Computed values

Within SevenNet-0+D3(BJ) (machine-learned potential), C28 Cl14 O6 (P2₁/c) is found to have a cell volume per atom of 16.3 Å3/atom.

Within r²SCAN, a 2D sheet of Ga2 Ge1 Se4 (remark: doubtful) is found to have a work function Φ of 5.30 eV.

Cd1 Pb3 S3 Se1 (Pmmm) was studied in PET-MAD-S 1.6 (machine-learned potential), where its cell volume per atom equals 25.9 Å3/atom.

Cs2ScI5 (P4/mmm) (+0.75% uniaxial strain along [001]) was studied in HSE06, where its avg. transverse strain ε_T equals -0.141 %.

F2 H3 N1 O1 Pb1 S1 (P1̄) (at 0.5 GPa) was studied in HSE06+D3, where its theoretical E_g^dir equals 5.746 eV.

Within r²SCAN-L, Co1 Te1 (I4̄m2) is found to have a D(E) averaged from about 0.4 eV below to about 0.4 eV above E_F of 1.230 states/eV per atom.

Fe4 Mn1 Ti1 (F4̄3m) (+3.38% [001]/[110] shear strain) was studied in PBEsol+DMFT, where its largest persistent d-electron local moment in the paramagnet equals 3.296 Bohr magnetons and its largest instantaneous d-shell magnetic moment equals 3.520 Bohr magnetons.

Within PBEsol, Au1 Cd2 La1 Pt1 (P4/nmm) is found to have a theoretical E_gap of 0.00 eV.

Within PBEsol, Y4AuCd (P4/mmm) is found to have a density ρ of 6.989 g cm⁻³, an average distance from each atom to its closest neighbor of 3.125 angstrom, an a of 3.597 angstrom, a unit-cell edge length c of 12.21 angstrom and an average nearest-neighbor distance at the 8-coordinate Cd site of 3.192 angstrom.

Co1 Cr1 Ta2 (P4/mmm) was studied in HSE06, where its cell volume per atom equals 14.2 Å3/atom.

Sn3 Ta2 Te10 (P3̄m1) (+1% isotropic strain within the (0001) plane) was studied in rev-vdW-DF2, where its cell volume per atom equals 30.2 Å3/atom.

Within r²SCAN+rVV10, Bi2 Cd1 S4 (R3̄m) (uniaxial strain ε = +1.5% along [11̄00]) is found to have a m_e* of 0.24 mₑ.

Within PET-MAD-S 1.6+D3(BJ) (machine-learned potential), In3 O7 V1 (R3m) (+1% isotropic strain within the (0001) plane) is found to have an E_strain of 0.635 meV atom⁻¹ and an average of the two in-plane principal stresses (tension taken as positive) of 0.700 GPa.

Zr3Ir2Si4 (C2/m) was studied in PET-OMat-S (machine-learned potential), where its cell volume per atom equals 16.6 Å3/atom.

Within rev-vdW-DF2, Zr2WSi2 (P4/mbm) (+2.4% biaxial strain in the (001) plane, other dimensions held) is found to have a D(E) averaged from about 0.2 eV below to about 0.2 eV above E_F of 0.353 states/eV per atom, an E_strain of 25.37 meV atom⁻¹ and an average of the two in-plane principal stresses (tension taken as positive) of 9.487 GPa.

Mg4Zn3O7 (R-3m) was studied in PBEsol, where its formation enthalpy equals -2.21 eV atom⁻¹.